First-principles data

the gas-phase protolysis GeCl3OCH3 + CH3OH → GeCl2(OCH3)2 + HCl by ωB97X-D3(BJ) -> Ge-Cl distance (reacting bond in the first reactant) 2.10 Å, Ge-Cl Mayer bond order (reacting bond in the first reactant) 1.12, Hirshfeld charge on the Ge in the first reactant 0.48 e, H-O distance (reacting bond in the second reactant) 0.96 Å, H-O Mayer bond order (reacting bond in the second reactant) 0.98
TS for the homogeneous vapor-phase exchange of ligands that converts GeCl4 and GeH4 into GeHCl3 and GeH3Cl, reaction path with 2S+1 = 1 by ωB97X-D3(BJ) -> Ge-Cl distance (breaking bond) 2.30 Å, Ge-Cl Mayer bond order (breaking bond) 0.67, Ge-H distance (breaking bond) 1.79 Å, Ge-H Mayer bond order (breaking bond) 0.39, Ge-H distance (forming bond) 1.68 Å, Ge-H Mayer bond order (forming bond) 0.51